Calculated properties

According to HSE06 hybrid DFT, Pr2Dy2Bi2O8BrCl (space group P4mm) has a formation energy per atom of -2.7 eV atom⁻¹.